* HfTi3O8 (space group Cmmm), Nb substituting for Ti (site 1 of 2), 1 in 6: WC energy of substitution 1.7 eV
* rhombohedral CdN2Si (space group No. 160), copper atom occupying a cadmium lattice site, 1-in-7 replacement: MACE-MPA-0+D3(BJ) (machine-learned potential) energy of substitution -0.3 eV
* HfTiNbN3 (space group C2), P substituting for N (site 2 of 3), 1 in 15: revPBE (remark: doubtful: it includes the strain energy of another functional's geometry) energy of substitution 3.2 eV
* LiBa3Ru2O9 (space group P63/mmc), Pt substituting for Ru, 1 in 4: GGA-PBE (remark: not the ground state; doubtful) energy of substitution 2.0 eV
* trigonal MoNbS2Se2 (space group No. 156), antimony atom occupying a selenium lattice site (next to 3 Mo), 1-in-8 replacement: PBE+D3(BJ) energy of substitution 1.7 eV
* Ni4AuCuSn2 (space group R-3m), Li substituting for Ni (next to 3 Au, 1 Cu, 6 Ni and 4 Sn), 1 in 16: r²SCAN (remark: doubtful: it includes the strain energy of another functional's geometry) energy of substitution -0.7 eV
* rhombohedral Sb (space group R-3m), Pb substituting for Sb, 1 in 32: LAK (remark: doubtful: it includes the strain energy of another functional's geometry) energy of substitution 0.1 eV
* orthorhombic GeSi (space group No. 44), sulfur atom occupying a germanium lattice site, 1-in-16 replacement: GGA-PBE (remark: doubtful: it includes the strain energy of another functional's geometry) energy of substitution 0.7 eV